Calculated properties

GGA-PBEsol gives a neutral La vacancy (next to 1 As, 2 S and 3 Se) in La8AsSe4S3 (R-3m) (32-atom cell) a density of states within about 0.4 eV of the Fermi level of 0.476 states/eV per atom.

BEEF-vdW gives Zn_Pt in ScPtGe (Pnma) (1 in 8) a density of states within about 0.4 eV of the Fermi level of 0.458 states/eV per atom.

r²SCAN gives Nb2W8Mo (C2/m) a density of states within about 0.4 eV of the Fermi level of 0.392 states/eV per atom.

r²SCAN gives Zr_Y in YCu3Al2 (Cmmm) (1 in 6) a density of states within about 0.4 eV of the Fermi level of 0.367 states/eV per atom.

r²SCAN predicts that Vac_Cd⁰ (site 2 of 4) in Cd6SSe5 (Cmmm) (24-atom cell) has a density of states within about 0.4 eV of the Fermi level of 0.506 states/eV per atom.

GGA-PBEsol gives C_i⁰ in TiVW4N6 (Pm) (24-atom cell) a density of states within about 0.4 eV of the Fermi level of 0.378 states/eV per atom.

r²SCAN gives Ru2CoNi3Al6 (P3m1) a density of states within about 0.4 eV of the Fermi level of 0.463 states/eV per atom.

HSE12s gives TaFeCo4 (F-43m) (remark: doubtful: the cell isn't fully relaxed) a density of states within about 0.4 eV of the Fermi level of 0.732 states/eV per atom, a spin polarisation near the Fermi level of -54.48 % and a largest spin moment on one atom of 3.418 μB.

GGA-PBEsol gives Ag2CuAl4 (Cm) a density of states within about 0.4 eV of the Fermi level of 0.319 states/eV per atom.

r²SCAN predicts that AgSi2Bi3 (Cc) has a density of states within about 0.4 eV of the Fermi level of 0.172 states/eV per atom.

HISS predicts that Au4Sn (I4/m) has a density of states within about 0.4 eV of the Fermi level of 0.230 states/eV per atom.

HSE12 predicts that C_i⁰ in Cu6BiO8 (Fm-3m) (30-atom cell) has a density of states within about 0.4 eV of the Fermi level of 0.285 states/eV per atom.